First-principles data

## Rb3NaCd2F9 (space group P-3m1)
DFT (r2SCAN) results
mean atomic volume: 16.6 Å³ per atom

## KAu(SeO4)2 (space group C2/m)
r2SCAN shifted to the HSE06 gap results
refractive index n (λ → ∞): 1.87
optical dielectric constant: 3.51
n(589 nm): 1.93
zero-frequency electronic birefringence Δn(0): 0.244
birefringence (λ = 589 nm): 0.289
Abbe number: 20